First-principles data

Q: What does r²SCAN give for CaMgAuAl in Cmc21?
A: The formation energy per atom is -0.57 eV per atom.